Simulation summary

## orthorhombic Ta6RhPt5 [No. 71], neutral platinum-on-tantalum antisite (next to 6 Pt, 2 Rh and 4 Ta), 36-atom cell, from the pure elements
r2SCAN results
E_f: 0.28 eV

## tetragonal Ca2Cu4AlGe3 [No. 115], neutral germanium vacancy defect (5-fold site), 30-atom cell, from the pure elements
HSE06 results
remark: doubtful: it includes the strain energy of another functional's geometry
E_f: 1.75 eV